First-principles data

formula; symmetry; case; functional; remark; result
the gas-phase reaction NbOCl3 → NbCl3 + O; -; -; a collision-limit estimate on r²SCAN-D4//PBE0-D3(BJ) with Lindemann falloff; not checked against measurements; log10 of the upper limit to the rate constant in s⁻¹ at 300 °C in 100 Pa of N₂ -50.0
interstitial H in amorphous In-Zn oxide (In:Zn = 1:3); -; 153-atom sample no. 2; r²SCAN + transition-state theory; "a learned potential made the glass; not checked against measurements"; "proton-to-deuteron diffusion coefficient ratio at 100 °C 1.5; proton-to-deuteron diffusion coefficient ratio at 200 °C 1.4; proton-to-deuteron diffusion coefficient ratio at 300 °C 1.3; proton-to-deuteron diffusion coefficient ratio at 400 °C 1.2"
rutile TiO2 with 1 Al for Ti and 1 F for O in 8 formula units; -; lowest arrangement found, (110) film clamped to the lattice of IrO2, space group Cm, the ideal rutile cell's axes a ≤ b; r²SCAN+rVV10; "not checked against measurements; undoped rutile TiO2 comes out much too soft; includes local shifts around the defects"; "mean Ti polar displacement along the a axis 0.003 Å; avg. Ti polar shift ∥ b 0.003 Å; c component of the average Ti polar displacement 0.202 Å"
wurtzite GaN; P63mc; Ca on Ga's site, charge -1, no free-carrier scattering, averaged over directions; PBEsol (partly with r²SCAN force constants) + T-matrix and Boltzmann transport; "the same calculation in r2SCAN missed its lab check on dopants that give free carriers; the defect's scattering is probably a little low"; "lattice thermal conductivity κ_L (300 K, 1e17 defects/cm³) 224 W m⁻¹ K⁻¹; lattice thermal conductivity at 300 K for a defect concentration of 1 × 10¹⁸ cm⁻³ 222 W m⁻¹ K⁻¹; κ_ph (T = 300 K, n_def = 1 × 10¹⁹ cm⁻³) 204 W m⁻¹ K⁻¹; lattice heat conductivity for 1 × 10²⁰ defects per cubic centimetre at 300 K 129 W m⁻¹ K⁻¹; lattice part of the thermal conductivity at 300 K with 1 × 10²¹ defects per cm³ 45.0 W m⁻¹ K⁻¹"